Simulation summary

[DFT-PBE] AgCo in R-3m, (11-20) surface, 9.5 Å slab: net moment = 0.88 μB/atom